Crystal; Case; Method; Remark; Result
the reaction BH3* → BH2* + H* on Mo(110) precovered with 10.7 O per nm²; 1.12 nm² cell; optB88-vdW//rev-vdW-DF2; "the same calculation in rev-vdW-DF2 missed its lab check on clean surfaces' barriers; the layer has a lower arrangement that the search missed; the barrier may be far too high, as the path may not begin at the reactant's lowest pose; the layer rearranges into a higher form than its reference, and a lower one may exist; the barrier may be too low, as DFT didn't follow the whole path"; "E_TS − E_IS, with the adsorbed reactant as initial state 0.76 eV; difference in gas-referenced transition-state energy between the covered and clean surfaces (covered − clean) 1.29 eV"
surface reaction CH3O_ads → CH3_ads + O_ads on single-crystal Ru(0001); -; optB88-vdW//rev-vdW-DF2; the same calculation in rev-vdW-DF2 missed its lab check; E_TS − E_IS, with the adsorbed reactant as initial state 1.27 eV